Computed values

When FeCo7 [P4/mmm] (+1.12% shear strain between [110] and [001]) is calculated with EAM (force field), the strain energy Es is 0.430 meV atom⁻¹ and the shear stress is 1.106 GPa.
When Cu4SbAs [P4mm] (+2.25% biaxial strain in the (001) plane, other dimensions held) is calculated with PBE (remark: doubtful), the strain energy Es is 7.004 meV atom⁻¹ and the ⟨σ∥⟩ (tension positive) is 4.028 GPa.
We ran PBEsol on a sheet of Mo2SeS3 (+1.2% uniaxial strain along a shortest lattice vector) and found that its strain energy Es is 1.489 meV atom⁻¹ and its uniaxial stress (tension positive) is 1.465 N/m.
When orthorhombic La₂Ti₂O₇ [Cmc2₁] (-1.5% equibiaxial strain in (010), other strain components zero) is calculated with PBEsol, the strain energy Es is 7.837 meV atom⁻¹ and the ⟨σ∥⟩ (tension positive) is -7.038 GPa.
We ran PBE on ordered Sn₀.₂₅Si₀.₂₅Ge₀.₅ [P3m1] (biaxial ε∥ = +0.8%, (0001) plane) and found that its strain energy Es is 1.241 meV atom⁻¹ and its ⟨σ∥⟩ (tension positive) is 0.980 GPa.
We ran PBE+D4 on InGa3Te2Se2 [P3m1] (-2.4% biaxial strain in the (0001) plane) and found that its strain energy Es is 9.585 meV atom⁻¹ and its ⟨σ∥⟩ (tension positive) is -2.365 GPa.
We ran PET-OMat-S (machine-learned potential) on Nb3V2N5 [Amm2] (+2% biaxial strain in the (100) plane) and found that its strain energy Es is 17.06 meV atom⁻¹ and its ⟨σ∥⟩ (tension positive) is 12.90 GPa.
We ran MACE-MPA-0 (machine-learned potential) on In₂NAs [R3m] (+1.6% equibiaxial strain in (0001), other strain components zero) and found that its strain energy Es is 5.227 meV atom⁻¹ and its ⟨σ∥⟩ (tension positive) is 2.271 GPa.
We ran r²SCAN on ordered In₀.₅Ga₀.₅P₀.₅As₀.₅ [Pm] (biaxial ε∥ = +1.5%, (100) plane) and found that its strain energy Es is 5.028 meV atom⁻¹ and its ⟨σ∥⟩ (tension positive) is 2.200 GPa.
When MnFeCoNi₅ [Pmm2] (biaxial ε∥ = +2.4%, (001) plane) is calculated with MEAM (force field), the strain energy Es is 9.192 meV atom⁻¹ and the ⟨σ∥⟩ (tension positive) is 5.227 GPa.
When PbLi2Sn [Fm-3m] (+3% shear strain between [110] and [001]) is calculated with PBE, the strain energy Es is 1.120 meV atom⁻¹ and the shear stress is 0.683 GPa.
We ran r²SCAN on SrCu₂O₂ [I4₁/amd] (biaxial ε∥ = -2%, (110) plane) and found that its strain energy Es is 5.727 meV atom⁻¹ and its ⟨σ∥⟩ (tension positive) is -2.995 GPa.
We ran PBE on WN₂ [P6₃/mmc] (-2.4% [0001] uniaxial strain) and found that its strain energy Es is 15.33 meV atom⁻¹ and its uniaxial stress σ (positive in tension) is -20.90 GPa.
We ran LDA on Cd₇Sn [P4/mmm] (+1.5% [001]/[100] shear strain) (remark: doubtful) and found that its strain energy Es is -0.184 meV atom⁻¹.
When CdTe (+1% [111] uniaxial strain) is calculated with bond-order (force field), the strain energy Es is 0.534 meV atom⁻¹ and the uniaxial stress σ (positive in tension) is 0.504 GPa.
We ran MACE-MPA-0 (machine-learned potential) on PbSiGe₂ [Pmm2] (+4.5% [100]/[001] shear strain) and found that its strain energy Es is 4.321 meV atom⁻¹ and its shear stress is 1.155 GPa.
We ran PET-OMat-S (machine-learned potential) on Ca₅Ge₃H [I4/mcm] (+4.5% [100]/[001] shear strain) and found that its strain energy Es is 4.970 meV atom⁻¹ and its shear stress is 1.459 GPa.
When Sn2GeSiO8 [Pm] (-1.5% biaxial strain in the (001) plane) is calculated with SevenNet-0+D3(BJ) (machine-learned potential), the strain energy Es is 4.103 meV atom⁻¹ and the ⟨σ∥⟩ (tension positive) is -4.206 GPa.
When ordered In₀.₅Al₀.₅P₀.₅Sb₀.₅ [P3m1] (+2.25% equibiaxial strain in (112̄0), other strain components zero) is calculated with PBEsol, the strain energy Es is 11.32 meV atom⁻¹ and the ⟨σ∥⟩ (tension positive) is 2.859 GPa.
We ran PET-OMAD-S+D3(BJ) (machine-learned potential) on KMo₃S₃ [P6₃/m] (biaxial ε∥ = -1.5%, (0001) plane) and found that its strain energy Es is 2.114 meV atom⁻¹ and its ⟨σ∥⟩ (tension positive) is -1.258 GPa.
We ran LDA on delta-WN [P-6m2] (+3.6% uniaxial strain along [1-100]) (remark: doubtful) and found that its strain energy Es is 21.62 meV atom⁻¹.
We ran PET-OMat-S (machine-learned potential) on ordered Ge₀.₅Si₀.₅O₂ [I4̄] (biaxial ε∥ = -2.4%, (110) plane) and found that its strain energy Es is 4.338 meV atom⁻¹ and its ⟨σ∥⟩ (tension positive) is -1.796 GPa.
We ran GFN1-xTB (tight binding) on Bi₃TeSe₂ [P3̄m1] (+3% equibiaxial strain in (0001), other strain components zero) and found that its strain energy Es is 16.62 meV atom⁻¹ and its ⟨σ∥⟩ (tension positive) is 2.711 GPa.
When SiO₂ [P1] (biaxial ε∥ = -1%, (001) plane) is calculated with PET-MAD-S 1.6 (machine-learned potential), the strain energy Es is 0.952 meV atom⁻¹ and the ⟨σ∥⟩ (tension positive) is -0.856 GPa.
We ran PET-OMAD-S (machine-learned potential) on In₄GaAlP₆ [Cm] (+1.12% [001]/[010] shear strain) and found that its strain energy Es is 0.209 meV atom⁻¹ and its shear stress is 0.247 GPa.
We ran PET-OMat-S (machine-learned potential) on defect chalcopyrite ZnGa2Se4 [I-4] (-1% biaxial strain in the (001) plane) and found that its strain energy Es is 0.884 meV atom⁻¹ and its ⟨σ∥⟩ (tension positive) is -0.568 GPa.
We ran PW91 on IrO2 [Pa-3] (+2% biaxial strain in the (111) plane) and found that its strain energy Es is 13.47 meV atom⁻¹ and its ⟨σ∥⟩ (tension positive) is 10.41 GPa.
When ordered W₀.₂₅Mo₀.₇₅S₁.₂₅Se₀.₇₅ [Cm] (+1.5% equibiaxial strain in (100), other strain components zero) is calculated with PET-MAD-S 1.6+D3(BJ) (machine-learned potential), the strain energy Es is 6.714 meV atom⁻¹ and the ⟨σ∥⟩ (tension positive) is 3.645 GPa.
When In2Ga3N2As3 [Imm2] (-0.5% uniaxial strain along [100]) is calculated with PBE, the strain energy Es is 0.189 meV atom⁻¹ and the uniaxial stress σ (positive in tension) is -0.564 GPa.
We ran Stillinger-Weber (force field) on ordered CdS₀.₅Se₀.₅ [P4̄m2] (+1% [100] uniaxial strain) and found that its strain energy Es is 0.735 meV atom⁻¹ and its uniaxial stress σ (positive in tension) is 0.886 GPa.
When ordered Sn₁.₅Ge₁.₅N₄ [R3] (+1.6% equibiaxial strain in (0001), other strain components zero) is calculated with PET-MAD-S 1.6 (machine-learned potential), the strain energy Es is 7.098 meV atom⁻¹ and the ⟨σ∥⟩ (tension positive) is 5.322 GPa.
When Mo4Se5Te3 [Pm] (-1% biaxial strain in the (001) plane) is calculated with r2SCAN+D3(BJ)-ATM, the strain energy Es is 2.740 meV atom⁻¹ and the ⟨σ∥⟩ (tension positive) is -1.952 GPa.